Q: What does r2SCAN meta-GGA give for Cu2SrO2 [I41/amd, #141]?
A: The volume is 15 Å3/atom.

Q: What does r2SCAN meta-GGA give for Ga3Ru2Mn [P-3m1, #164]?
A: The volume is 14 Å3/atom.

Q: What does r2SCAN meta-GGA give for CaCoRuSi2 [P4/nmm]?
A: The volume is 16 Å3/atom.

Q: What does r2SCAN meta-GGA give for Zn2FeTi2 [I4/mmm, #139]?
A: The volume is 15 Å3/atom.